First-principles data

Compound  Symmetry  Case  Theory  Remark  Result
otherwise H-terminated Si0.5Ge0.5(001)-(2×1), coherently strained to Si (−2.0% strain)  -  reaction SiHCl3(g) → SiHCl2* + Cl* (dissociative adsorption; SiHCl2 goes to the Ge atom and Cl to the Si atom) at the two atoms of one dimer (bare Si and bare Ge), 2.36 nm² surface cell  HSE06-D3(BJ)//r²SCAN+rVV10 with a ωB97M-V cluster correction  r2SCAN+rVV10 missed its lab check on barriers; a barrierless path may exist; one random arrangement of the alloy  barrier height referenced to the adsorbed state 0.40 eV; ΔE‡ measured from the infinitely separated reactants -0.20 eV; backward reaction barrier 2.09 eV; overall kinetic barrier (largest cumulative energy climb between any state and a later one) 0.40 eV
zinc-blende GaP  F-43m  Ge on P's site, in its lowest form at each charge  HSE06  not checked against measurements  triply degenerate eigenvalue of the elastic dipole tensor (q = -1, EF = Ev, > 0 for dilatation of the crystal) 3.3 eV
RhCl(PF3)2 + N2H4 → Rh(NH2)2Cl(PF3)2 (gas phase, oxidative addition)  -  -  ωB97X-D3(BJ)  spin-contaminated  singlet TS entropy relative to isolated reactants (T = 298 K, p = 1 bar) -177.6 J/(mol K); zero-point energy correction to the activation enthalpy from separated reactants (singlet pathway) -4.1 kJ/mol
elementary step BHCl* + * → BCl* + H* on Ru(0001)  -  -  rev-vdW-DF2  not checked against measurements  reaction energy for separately adsorbed reactants and products -0.24 eV
SiOCH model surface of methylated a-SiO2 (2.8 Si-CH3/nm², 1.4 OH/nm²)  -  reaction [C4H9O3P]H* + MoCl5 → [C4H9O3P]MoCl4* + HCl at a full inhibitor layer of butylphosphonic acid (bound by BuPO3H2 + OH* → PC4H10O3* + H2O; 0.7 per nm²), 1.45 nm² supercell  HSE06-D3(BJ)//r²SCAN+rVV10  not checked against measurements; a chelated product may be lower; one patch of a glass that a learned potential made; the slab may have a lower form  ΔE, separated reactants → adsorbed products -0.72 eV; E(separated products) − E(separated reactants) -0.14 eV
hydrogen interstitial in low-density a-InGaZnO4 with a density of 4.75 g cm⁻³  -  sample average  r²SCAN + transition-state theory  a learned potential made the glass; the activation energy is too high, to judge by measurements  effective activation energy of defect diffusion, charge state +1, 100 to 400 °C 1.44 eV
reactant complex of the gas-phase ligand exchange WO2Cl2 + SiH3N(CH3)2 → WO2(N(CH3)2)Cl + SiH3Cl  -  singlet spin state  PBE0-D3(BJ)//ωB97X-D3(BJ)  not checked against measurements  enthalpy relative to the separated reactants at 298 K -69.6 kJ/mol
vacancy-compensated Be-doped Pca2₁ HfO2, Be on 6.25% of cation sites and vacancies on 3.12% of O sites  -  stress-free, one SQS (Hf30Be2O62), homogeneous switching, polar layers become spacers and spacers become polar  r²SCAN+rVV10  not checked against measurements  E_reversed − E_initial (dopants fixed in place) 7.0 meV per formula unit; spontaneous polarization Ps (half the switched charge along c) 41.6 μC/cm²
Be and Zr co-doped wurtzite AlN (16.7% and 16.7% of cation sites, respectively)  -  fully relaxed, single Al32Be8Zr8N48 SQS  PBEsol  not checked against measurements  lattice parameter a 3.177 angstrom; c-axis lattice constant 4.899 angstrom
hydroxylated α-Al2O3(0001) surface with 15.3 bridging OH groups per nm²  -  N atom (bonded to 2 C and Zr; accepting an H bond from O; one of 3 alike) of intact adsorbed Zr(NMe2)4, adsorption density 0.73 nm⁻²  PBEsol ΔSCF on r²SCAN+rVV10 geometries  its lab check passed, but had no case like this  N 1s BE (vs. E_vac of the adsorbate-free surface, one-point calibration to experiment) 402.11 eV
amorphous Al2O3/amorphous InGa3Zn2O8 heterostructure  -  O atom (bonded to 3 Al at 1.77 to 2.01 Å; 4.1 Å from the defect's centre; 4.1 Å into the amorphous Al2O3 from the interface) at an O vacancy (charge +2; 5.2 Å into the amorphous Al2O3 from the interface) in a stack  HSE06 ΔSCF  atoms' shifts narrowly missed their lab check; one small model of the interface; includes this model's interface dipole  ΔBE(O 1s) vs. the interior mean of defect-free amorphous InGa3Zn2O8 0.64 eV
gas-phase reaction ZnH(NiPr2) → Zn + HNiPr2  -  -  transition-state theory on ωB97M(2)//PBE0-D3(BJ)  not checked against measurements  log10 of the high-pressure-limit rate constant in s⁻¹ at 200 °C -16.9; log10 of the high-pressure-limit rate constant in s⁻¹ at 300 °C -11.6; log10 of the high-pressure-limit rate constant in s⁻¹ at 400 °C -7.9